Calculated properties

ZnMnIn4S8 (space group #8) by r²SCAN+rVV10 => layer strain when freed -0.2 %, layer spacing in the crystal 12.45 Å, shortest contact between layers 3.64 Å
monoclinic HfO2 (space group P21/c), Lu on Hf's site next to Sc on Hf's site by DFT-HSE06 (remark: the host may rearrange around Lu_Hf–Sc_Hf(+2); the host may rearrange around Sc_Hf(+1)) => binding energy (positive if they attract) (Lu_Hf(+1) + Sc_Hf(+1) → Lu_Hf–Sc_Hf(+2)) 0.91 eV
Cu2CdSiTeSe3 (space group Cm), F on Te's site by r²SCAN with HSE06 band edges => transition level above valence band (+1/0) 1.36 eV, transition level below conduction band (+1/0) 0.01 eV
HgAs2S4 (space group #12) by r²SCAN+rVV10 => exfoliation energy 25.1 meV/Å², exfoliation energy 96 meV/atom, layer ionisation energy 5.56 eV, layer electron affinity 3.74 eV